First-principles data

PBEsol gives niobium molybdenum nitride (NbMoN2) [No. 156] (remark: doubtful: it includes the strain energy of another functional's geometry) an E_f of -0.63 eV/atom. LDA predicts that MnAs2O6 [No. 162] (remark: doubtful: it includes the strain energy of another functional's geometry) has an E_f of -1.47 eV/atom. PBEsol gives fluorite-type MgF2 an E_f of -3.43 eV/atom. In experiments on MgF2 (P42/mnm), the formation enthalpy is -1124.2 kJ/mol (298 K). PBE predicts that Co3Cu4Ti [P3m1] (remark: doubtful: it includes the strain energy of another functional's geometry) has an E_f of 0.13 eV/atom. PET-MAD-S 1.6 (machine-learned potential) predicts that hafnium tantalum carbide (HfTaC2) [No. 6] has an E_f of -0.95 eV/atom. r2SCAN gives gallium scandium oxide (GaSc3O6) [No. 8] (remark: doubtful: it includes the strain energy of another functional's geometry) an E_f of -3.33 eV/atom. PBE gives GeSiO4 [No. 20] an E_f of -2.17 eV/atom. PBE predicts that Pb3Se2Te [No. 139] has an E_f of -0.49 eV/atom.